Computed values

crystal	symmetry	case	functional	result
mercury zinc nickel telluride Hg₈Zn₃NiTe₁₂	P1, #1	-	r2SCAN+rVV10	formation energy -0.23 eV/atom
lutetium bismuth oxide LuBiO₄	P4/nbm, #125	native oxygen interstitial	the study of a defect (r2SCAN, against HSE06's band edges)	defect's formation energy in mid-gap, under the growth that favours it 1.99 eV; interstitial's formation energy in mid-gap, from its element 1.81 eV